Computed values

| Crystal | Method | Remark | Result |
|---|---|---|---|
| BaTiO₃(100) (P4mm) on a CdS(100) (F4̄3m) substrate, fit 2 | r²SCAN+rVV10 with HSE06 band edges | - | VBO (BaTiO₃ relative to CdS) -0.734 eV; CBO (BaTiO₃ relative to CdS) 0.440 eV |
| NaF(100) (Fm3̄m) on a MgAl₂C₂(101̄1) (P3̄m1) substrate | r²SCAN+rVV10 with HSE06 band edges | - | VBO (NaF relative to MgAl₂C₂) -6.23 eV; CBO (NaF relative to MgAl₂C₂) 0.0759 eV |
| Fm-3m RbCl(100) on Amm2 BaTiO3(100) | r²SCAN+rVV10 with HSE06 band edges | - | VBO (RbCl relative to BaTiO₃) -0.220 eV; CBO (RbCl relative to BaTiO₃) 2.56 eV |
| P42/mnm MgF2(100) on F-43m BeS(110) | r²SCAN+rVV10 with HSE06 band edges | - | VBO (MgF₂ relative to BeS) -5.40 eV; CBO (MgF₂ relative to BeS) 0.155 eV |
| MoO₃(100) (Pnma) on a GaGeTe(0001) (R3̄m) substrate | r²SCAN+rVV10 with HSE06 band edges | - | VBO (MoO₃ relative to GaGeTe) -3.67 eV; CBO (MoO₃ relative to GaGeTe) -1.27 eV |
| SrF₂(111) (Fm3̄m) on a SrGd₂O₄(001) (Pnma) substrate | r²SCAN+rVV10 with HSE06 band edges | 4f levels left out | VBO (SrF₂ relative to SrGd₂O₄) -3.39 eV; CBO (SrF₂ relative to SrGd₂O₄) 0.596 eV |
| NaBr(110) (Fm3̄m) on an AgYTe₂(100) (P4̄2₁m) substrate | r²SCAN+rVV10 with HSE06 band edges | - | VBO (NaBr relative to AgYTe₂) -3.31 eV; CBO (NaBr relative to AgYTe₂) 0.593 eV |
| MoTe₂(0001) (P6₃/mmc) on a MgO(100) (Fm3̄m) substrate | r²SCAN+rVV10 with HSE06 band edges | - | VBO (MoTe₂ relative to MgO) 1.22 eV; CBO (MoTe₂ relative to MgO) -4.26 eV |